{"formula": "B diffusing along the (11-23)[1-100] STGB of hcp Ru", "xc": "RPBE", "remark": "the same calculation in r2SCAN missed its lab check", "activation energy for diffusion along [1-100] (including any defect formation energy) [eV]": 1.21, "activation energy for diffusion along [11-2-2] (including any defect formation energy) [eV]": 1.49, "activation energy in the easiest direction minus the bulk value [eV]": -0.46, "effective boundary activation energy with segregation, Q_gb + E_seg, minus the bulk activation energy (lowest-Q direction) [eV]": -2.39}
{"formula": "chlorine grain-boundary diffusion along the CSL Σ5 (210)[001] symmetric tilt boundary in face-centred cubic rhodium", "xc": "RPBE", "remark": "the same calculation in r2SCAN missed its lab check", "activation energy for diffusion along [001] (including any defect formation energy) [eV]": 0.90, "activation energy for diffusion along [1-20] (including any defect formation energy) [eV]": 1.64, "activation energy in the easiest direction minus the bulk value [eV]": -1.70, "effective boundary activation energy with segregation, Q_gb + E_seg, minus the bulk activation energy (lowest-Q direction) [eV]": -3.13}
{"formula": "boron diffusion along the Σ11 (113)[1-10] symmetric tilt grain boundary in face-centered cubic iridium", "xc": "RPBE", "remark": "the same calculation in r2SCAN missed its lab check", "activation energy for diffusion along [1-10] (including any defect formation energy) [eV]": 2.04, "activation energy for diffusion along [33-2] (including any defect formation energy) [eV]": 2.45, "activation energy in the easiest direction minus the bulk value [eV]": -0.22, "effective boundary activation energy with segregation, Q_gb + E_seg, minus the bulk activation energy (lowest-Q direction) [eV]": -1.26}
{"formula": "Mg diffusion along the Σ13 (320)[001] symmetric tilt grain boundary in fcc Cu", "xc": "RPBE", "remark": "the same calculation in r2SCAN missed its lab check", "activation energy for diffusion along [001] (including any defect formation energy) [eV]": 1.23, "activation energy for diffusion along [2-30] (including any defect formation energy) [eV]": 1.53, "activation energy in the easiest direction minus the bulk value [eV]": -0.31, "effective boundary activation energy with segregation, Q_gb + E_seg, minus the bulk activation energy (lowest-Q direction) [eV]": -0.93}